First-principles data

r²SCAN run on amorphous In-Ga-Zn oxide (In:Ga:Zn = 1:4:1), O atom (bonded to 1 In, 2 Ga and 1 Zn; 2.89 Å from the defect) at an O vacancy (charge 0; the missing O was bonded to 2 Ga; nearest metals Ga at 1.7 Å, Ga at 1.7 Å, Zn at 2.7 Å, Ga at 2.9 Å and Zn at 3.1 Å) (remark: such values missed their lab check; a learned potential made the glass) finished: C_Q(¹⁷O) = -2.83 MHz, electric-field-gradient (EFG) asymmetry η = 0.24